Task: estimate the r²SCAN+rVV10 shifted to the HSE06 gap result for C₁₀H₆N₂O₆Re₂ (P2₁/m, no. 11).
Answer: refractive index n at 32° from [100] (λ = 589 nm) 1.99, refractive index along the b axis at 589 nm 2.14 and index of refraction at 589 nm for light polarized 21° from the c-axis 2.37